Compound & Space group & Functional & Remark & Relative energy vs. the P213 polymorph [meV/atom] \\
\hline
PtTi & C2/m & RPA@r2SCAN & doubtful: it includes the strain energy of another functional's geometry & -51.10 \\